Simulation summary

| Formula | Symmetry | System | Functional | Computed band gap [eV] | experiment |
|---|---|---|---|---|---|
| cubic strontium fluoride | - | pressurized to 2 GPa | GW (G0W0 from PBE) | 10.1 | - |
| BAsO4 | P3121 | on the lattice of BPO4 | HSE06@PBE | 6.8 | - |
| In4Se3 (tetraindium triselenide) | #58 | biaxial ε∥ = +3.6%, (001) plane | HSE03 | 0.4 | unstrained In4Se3 (orthorhombic, Pnnm): band gap = 0.64 eV (direct) |
| As2Ga5Sb3 | #160 | biaxial ε∥ = +2%, (0001) plane | DFT-LDA | 0.0 | - |
| CHf4N3 | #65 | - | revTPSS | 0.0 | - |
| GeO2 | Pa-3 | - | GW (G0W0 from PBE) | 1.7 | GeO2 (rutile, P42/mnm): band gap = 4.6 eV |
| RbAg3O2 | P-3m1 | - | DFT (PBE) | 1.3 | - |
| MgO2Zn | #166 | biaxial ε∥ = -1.5%, (0001) plane | DFT (PBEsol) | 2.6 | Mg0.5Zn0.5O (alloy): band gap = 4.5 eV (film, metastable solid solution) |
| CsLiNb2O6 | #155 | - | PBE0@PBE | 4.1 | - |
| GeCP2H5I3 | #38 | - | PBE+D3(BJ) | 1.0 | - |
| SbVSe4 | P3m1 | - | revPBE | 0.0 | - |
| C3NbTa2 | #46 | - | r2SCAN+rVV10 | 0.0 | - |